DFT results

Pt3Ni3CoFe (C2/m, no. 12) | rVV10 (remark: doubtful: it includes the strain energy of another functional's geometry) | formation energy per atom: -0.07 eV/atom
MoSc2MgO6 (R3, no. 146) | r2SCAN+rVV10 | largest atomic spin magnetic moment: 1.224 μ_B
Pd3Cu (P63/mmc) | DFT (PBEsol) | softest optical mode frequency at q = 0 (negative if unstable): 78.80 1/cm
Ni3Pt3Mo (P6_3/m, no. 176), neutral Ni vacancy (VNi), 28-atom cell | optPBE-vdW | mean density of states in a window of roughly ±0.4 eV centred on EF: 0.985 states/eV per atom
Sn3Sc5 (P6_3/mcm, no. 193), Ga atom occupying a Sn lattice site (GaSn), 1 in 12 | r2SCAN meta-GGA | energy of substitution: 0.37 eV
Pd2Pt3 (I4/mmm, no. 139) | DFT (PBEsol) | elastic tensor component C33: 312.2 GPa | elastic tensor component C44: 81.67 GPa | Poisson's ratio (Voigt–Reuss–Hill average): 0.380 | polycrystalline longitudinal elastic wave velocity vl: 4.385 km/s | transverse elastic wave velocity in the polycrystal: 1.929 km/s | Debye temperature ΘD from the average sound velocity: 264.1 K
W7Ti (P4/mmm, no. 123), neutral Ti vacancy (VTi), 32-atom cell | r2SCAN meta-GGA | avg. 1NN radial relaxation around the defect (+ outward, − inward): -0.045 angstrom | maximum host-atom displacement: 0.045 angstrom
zinc metagermanate ilmenite | SevenNet-0 (machine-learned potential) | VRH shear modulus G: 35.93 GPa | VRH Young's modulus: 100.4 GPa | elastic tensor component C11: 313.1 GPa | elastic tensor component C12: 152.5 GPa | elastic tensor component C13: 87.53 GPa | elastic tensor component C33: 224.2 GPa